Simulation summary

Task: estimate the r²SCAN with HSE06 band edges result for a bismuth-for-titanium substitution (BiTi) in tetragonal BaTiO3 (remark: the perfect host is probably unstable at 0 K; this method missed its lab check).
Answer: most positive stable charge state 1 e and lowest value of q among the stable charge states -1 e

Q: What does HSE06 on r²SCAN geometries give for an O atom (bonded to 2 In and 1 Ga; 3.81 Å from the defect) at interstitial H (charge -1; as a hydroxyl; nearest metals Ga at 2.3 Å, Ga at 2.5 Å, In at 2.5 Å, Ga at 2.9 Å and In at 3.0 Å) in a-In-Ga-O (cation ratio In:Ga = 1:2) (remark: such values missed their lab check; a learned potential made the glass; metals trap two of the electrons, and in HSE06 such forms are almost never as stable as charge +1; includes a lasting rearrangement of the glass)?
A: The nuclear quadrupole coupling constant C_Q of ¹⁷O is 4.04 MHz.

Q: What does r²SCAN give for O on C's site with added H near the interface of nitrided SiO2 on the polar faces of 4H-SiC (depth 6.8 Å into 4H-SiC measured from interface 1, the (0001) Si face of 4H-SiC facing nitrided SiO2) (remark: one site in one model; the passivant doesn't stay bonded at the defect; not checked against measurements)?
A: The energy to release H into an interstitial site 4.9 Å into 4H-SiC, Fermi level at the 4H-SiC valence-band maximum is -0.62 eV, the ΔE_b (positive if bound) with respect to H_i 4.9 Å deep in the 4H-SiC, E_F at midgap(4H-SiC) is 1.99 eV and the H binding energy, interstitial reference 4.9 Å into the 4H-SiC (positive = bound), n-type limit with E_F at the 4H-SiC CBM is 0.58 eV.

Q: What does PBEsol give for the band of the antisymmetric C-H stretch of CH3 bonded to Al (2 modes per cell) at the reacting site after the step O-SiMe3* + AlMe2(OiPr) → O-AlMe(OiPr)* + SiMe4 (earlier: SiMe3(NMe2) binds at O-H and loses NMe2 as HNMe2) on (101) surface of α-cristobalite SiO2 with 4.9 Q³ silanols/nm² (A_cell = 1.6 nm²) (remark: not checked against measurements; the product may have lower forms; rough, from few k-points)?
A: The per-cell infrared absorption intensity summed over x and y in the surface plane is 12 km/mol.

Task: estimate the r²SCAN molecular dynamics result for one impact of a neutral 15 eV Ar atom on pristine (100) facet of MgO (incident along the normal, aimed at a point 0.1 Å from the highest Mg atom, on a line that passes 0.10 Å from Mg at the top and 0.09 Å from O 2.1 Å below the top, slab at 0 K) (remark: one trajectory, not a mean).
Answer: max. Ar depth relative to the highest host atom (positive below, negative above) -1.16 Å, distance of closest approach between the projectile and any Mg atom 1.63 Å and distance of closest approach between the projectile and any O atom 2.41 Å

Q: What does ωB97M-V/SMD//B3LYP-D4 give for the fourth transition state in the aqueous cleavage of the Si-O bond of SiF3-OTi(OH)3 (a cluster model of a silicate of Ti) by F⁻ (3 further explicit waters, etchant at 1 mol/L, associative path; at this point: Si-O breaks)?
A: The Si-O Wiberg bond order (bond to the leaving group) is 0.10, the q_IAO(central Si) is 2.02 e and the IAO partial charge of the leaving oxygen atom is -0.71 e.

Task: estimate the r²SCAN with HSE06 band edges result for a phosphorus-for-zinc substitution (PZn) in orthorhombic MgZnO2 (Pmc2_1) (ordered alloy, at the chemical-potential limit that minimizes the defect formation energy, μ_P = -1.41 eV and μ_Zn = 0 eV referenced to the elements) (remark: the host itself is unstable; the chemical potentials are unsure; an unsure finite-size correction; not checked against measurements).
Answer: formation energy at the VBM for charge state +3 -5.57 eV, formation energy at the VBM for charge state +2 -2.29 eV and defect formation energy with E_F halfway between the VBM and CBM 0.23 eV

Task: estimate the PBEsol on r²SCAN geometries result for Pd interstitial in hydrogenated amorphous silicon carbonitride (a-SiCN:H, 39 at.% H) (charge q = +1, E_F − E_VBM = E_g/2, mean of the per-cell minimum-energy sites) (remark: not checked against measurements; the glass is a bond-switching model).
Answer: E_sol vs. bulk Pd 2.51 eV and solution energy relative to a free palladium atom -1.94 eV

Task: estimate the PBEsol on r²SCAN geometries result for In dissolved in trigonal Ni2Al3 (P-3m1) (Δμ_i ≤ 0 and vacancy E_f ≥ 0 as the only bounds on the rich limits, no limits from other compounds) (remark: the same calculation in r2SCAN missed its lab check; this route is in doubt).
Answer: Q (V_Ni mechanism, equilibrium, Ni-rich, from the most stable site) 6.69 eV, equilibrium activation energy for diffusion by the Al vacancy mechanism, relative to its most stable site (Ni-rich limit) 2.66 eV, equilibrium activation energy for diffusion by the Ni vacancy mechanism, relative to its most stable site (Al-rich limit) 2.55 eV and Q (V_Al mechanism, equilibrium, Al-rich, from the most stable site) 3.69 eV

Task: estimate the r²SCAN+rVV10 on rev-vdW-DF2 geometries result for an ordered monolayer of the carboxylic acid C13H26O2 (R-COOH → RCOO* + H*, R = dodecyl, H* on a surface anion) on unmodified RuO2 (110) surface (remark: this kind of calculation missed its lab check; r2SCAN+rVV10's magnetism here may be an artefact; at one density or more, not every molecule is bonded to the surface; at one density or more, protons moved, so the layer isn't quite the equation's product; at one density or more, without spin, though the layer may be magnetic).
Answer: surface coverage that minimizes the energy per molecule (out of 2.55, 3.4 and 5.1) 2.55 molecules/nm²

Task: estimate the HSE06 result for a defect pair of a sulfur-for-oxygen substitution and a magnesium-for-hafnium substitution (SO–MgHf) in monoclinic HfO2 (global-minimum configuration found for each charge state) (remark: its two charges lie on unlike sites or axes; a charge isn't stable at this strain; not checked against measurements).
Answer: ε(+2/0) − E_VBM under [100] uniaxial stress at -1% strain 2.602 eV

Q: What does r²SCAN+rVV10 give for the reaction O-H* + ZnEt2 → O-ZnEt* + C2H6 (first ligand exchange) on GaN(0001) with three quarters of the topmost Ga atoms bearing OH and the remaining quarter bearing H2O (lateral cell area of 1.05 nm²) (remark: other bonds change too; the polar slab has an unscreened field)?
A: The zero-point vibrational energy (ZPVE) correction to the reaction energy between separated reactants and separated products is 0.02 eV.